At the PBE0-D3(BJ) level, the gas-phase reaction Sc(triaz)3 → Sc(triaz)2 + triaz (triaz: 1,3-diisopropyltriazenido) shows a Sc-N internuclear distance to the outgoing ligand in the undissociated reactant of 2.193 angstrom, a sum of Wiberg-Mayer bond orders to the leaving ligand of 0.88, a Σq_Bader over the atoms of the leaving ligand, reactant state of -0.71 e and a De to unrelaxed fragments of 505 kJ/mol.